Calculated properties

Calculations on SnSi2Ge3 (I-4m2) (+2% uniaxial deformation along [001], cell otherwise fixed) with mBJ yield a calculated band-gap energy of 0.7 eV.
With HSE06, we obtain for Sn2Pb3Si3 (Cmm2) (biaxially strained by +1% in the (001) plane, cell otherwise fixed) a calculated band-gap energy of 0.0 eV.
Calculations on potassium bismuth tungstate (KBiW2O8) (I-4) with HSE06 yield a calculated band-gap energy of 4.3 eV.
With HSE06, we obtain for Zn2N (Pnnm) a calculated band-gap energy of 0.0 eV.
With PBEsol, we obtain for Pt2CoAl3 (P4/mmm) a calculated band-gap energy of 0.0 eV.
Calculations on Na2HgSnSe2S2 (C2) with DD-RSH-CAM yield a calculated band-gap energy of 2.9 eV.
Calculations on Pd2Ni (I4/mmm) (+1% strain applied along the [001] axis) with HSE06 yield a calculated band-gap energy of 0.0 eV.
With LDA (VWN), we obtain for strontium nickelate (SrNiO3) (P6_3mc) a calculated band-gap energy of 1.2 eV.